A (001)-oriented surface of ZrTa2C3 (Immm) (d_slab = 4.8 Å) was studied in GGA-PBE, where its work function equals 4.29 eV.